Computed values

When TiNbC2 (P63/mmc) is calculated with r2SCAN meta-GGA, the formation energy from the elements is -0.78 eV per atom. We ran r2SCAN meta-GGA on LiSn(CN2)N (R3m) and found that its volume is 11.6 Å3/atom. When cubic CsSnCl3 (Pm-3m) is calculated with r2SCAN, of the electrons alone, the birefringence magnitude is 0.000 and the refractive index is 2.278. When YAl2SbS6 (Pm) is calculated with r2SCAN meta-GGA, the electronic part of the relative permittivity at the r²SCAN level is 5.92. When HfMnP2 (P-3m1) is calculated with r2SCAN meta-GGA (remark: the magnetic order is undecided), the maximum magnetic moment on an individual atom is 3.67 Bohr magnetons, the saturation magnetic polarisation Js is 0.69 T, the Fermi-level spin polarization magnitude is 10 % and the energy of the lowest non-ferromagnetic order relative to the ferromagnetic state is 1 meV per magnetic atom. We ran r2SCAN+rVV10 on BaAu4Sb2 (R-3m) and found that its net magnetization is 0.00 μ_B/atom. When Ge2Sb2Te5 (R-3m) is calculated with r2SCAN+D4, the ρ_calc is 6.25 g/cc and the signed distance to the hull of all other phases (positive above) is 16 meV atom⁻¹. When Ge2Sb2Te5 (trigonal, P-3m1) is measured, the density is 6.441 g/cm³ (X-ray density). When Sc2ZrO5 (P-1) is calculated with r2SCAN meta-GGA, the ρ_calc is 4.62 g/cc, the signed distance to the hull of all other phases (positive above) is 35 meV atom⁻¹ and the E_coh is 7.27 eV per atom.